O on N's site in a stack of amorphous HfO2 between TiN(001) electrodes with 5.2 more O per nm², 4.3 Å inside the electrode from interface 1, at a site bonded to 6 Ti, 8.6×10¹³ per cm² / GGA-PBEsol (remark: one site in one model; only its sign was checked against measurements) / shift of the electron barrier (positive if the effective work function rises): -0.02 eV